ordered Ta0.5Nb0.5Cr2Mo in P-4m2, No. 115 by PBEsol => formation enthalpy 0.07 eV/atom
Ga2Hf7O6 in C2/m, No. 12 by LDA (remark: doubtful: it includes the strain energy of another functional's geometry) => formation enthalpy -2.60 eV/atom
RuScCs2O6 in Fm-3m, No. 225 by PBEsol => formation enthalpy -1.73 eV/atom
AlNi12Si3 in P4/mmm, No. 123 by LDA => formation enthalpy -0.53 eV/atom
TiAgBr6 in P-1 by SCAN (remark: doubtful: it includes the strain energy of another functional's geometry) => formation enthalpy -1.01 eV/atom
Y4CoCuPd in P2/m by SevenNet-l3i5 (machine-learned potential) => formation enthalpy -0.35 eV/atom
ScY3O6 in R3, No. 146 by r2SCAN => formation enthalpy -3.83 eV/atom
Au4SrAs4 in I4/m, No. 87 by PBEsol => formation enthalpy -0.26 eV/atom
ZrMgN2 in I4_1/amd, No. 141 by PBEsol => formation enthalpy -1.54 eV/atom
Pb2Y in Cmcm, No. 63 by BEEF-vdW => formation enthalpy -0.34 eV/atom; vs experiment: Pb2Y (phase not stated): formation enthalpy -111.7 kJ/mol, or -0.3859 eV/atom (direct isoperibol calorimetry)
Cu2InCd3Mg2 in C222, No. 21 by SevenNet-l3i5 (machine-learned potential) (remark: doubtful: it relaxed to a cell whose proportions differ from the given one's by over 8%) => formation enthalpy -0.02 eV/atom
Al2FeZr6 in P-62m, No. 189 by MACE-MPA-0 (machine-learned potential) => formation enthalpy -0.32 eV/atom
Ga4CdSb4Se in R3m, No. 160 by PBEsol => formation enthalpy -0.20 eV/atom
Fe3CrNb4 in P4/mmm, No. 123 by r2SCAN-L (remark: doubtful: it includes the strain energy of another functional's geometry) => formation enthalpy -0.02 eV/atom
ordered Hf0.5Zr0.5Sb0.5As0.5 in P-3m1, No. 164 by AM05 (remark: doubtful: it includes the strain energy of another functional's geometry) => formation enthalpy -0.93 eV/atom
PtLa2O4 in I4/mmm, No. 139 by r2SCAN => formation enthalpy -2.49 eV/atom
TaCoNi2Al4 in P4/mmm by r2SCAN => formation enthalpy -0.44 eV/atom
Mg2Fe3In in R-3m by BLYP (remark: doubtful: it includes the strain energy of another functional's geometry) => formation enthalpy 0.19 eV/atom
ordered Tl2CSe0.5S2.5 in C2, No. 5 by PET-MAD-S 1.6 (machine-learned potential) => formation enthalpy -0.16 eV/atom
In2NiCu3Au2 in Amm2, No. 38 by r2SCAN+rVV10 => formation enthalpy -0.04 eV/atom
Ni3PdFe in Cmcm, No. 63 by PET-OMat-S (machine-learned potential) => formation enthalpy -0.05 eV/atom
ordered Sn0.75Ge0.25Te in P2/c, No. 13 by MACE-MPA-0 (machine-learned potential) => formation enthalpy -0.25 eV/atom
Sr2CdZnO2Te2 in P3m1 by HSE06 => formation enthalpy -1.66 eV/atom
ZnCo4Si3 in R3, No. 146 by SevenNet-l3i5 (machine-learned potential) => formation enthalpy -0.50 eV/atom
AlLiO2 in Aem2, No. 39 by HSE06 => formation enthalpy -2.76 eV/atom; vs experiment: AlLiO2 (phase not stated): formation enthalpy -1188.7 kJ/mol (298 K)
NiPdSi in P4/nmm, No. 129 by SevenNet-l3i5 (machine-learned potential) => formation enthalpy -0.65 eV/atom
Cu2ZnSnSe3Te in Cm by SevenNet-l3i5 (machine-learned potential) => formation enthalpy -0.35 eV/atom
MoTaN2 in P-6m2, No. 187 by LDA (remark: doubtful: it includes the strain energy of another functional's geometry) => formation enthalpy -1.13 eV/atom
V2GeO6 in C2/m, No. 12, ferromagnetic by PBEsol => formation enthalpy -2.15 eV/atom
Fe3ZnGe2 in P6/mmm by LDA (remark: doubtful: it includes the strain energy of another functional's geometry) => formation enthalpy -0.11 eV/atom
ScLuSi in I4/mmm, No. 139 by MACE-MPA-0 (machine-learned potential) => formation enthalpy -0.63 eV/atom
Pd7CuZr4Mg4 in Cm, No. 8 by optPBE-vdW (remark: doubtful: it includes the strain energy of another functional's geometry) => formation enthalpy -0.59 eV/atom